According to PBEsol against the same mixture relaxed again, S1 Se3 Y3 [#214] (compare: mixture) has an E(compound) − E(competing-phase mixture) in PBEsol of 27 meV per atom.
At the PBEsol against the same mixture relaxed again level, lanthanum zinc nickel oxide (La2ZnNiO6) [#148] (compare: mixture) shows an E(compound) − E(competing-phase mixture) in PBEsol of -33 meV per atom.
At the PBEsol against the same mixture relaxed again level, scandium zirconium nitride (ScZr6N8) [#225] (compare: mixture) shows an E(compound) − E(competing-phase mixture) in PBEsol of 18 meV per atom.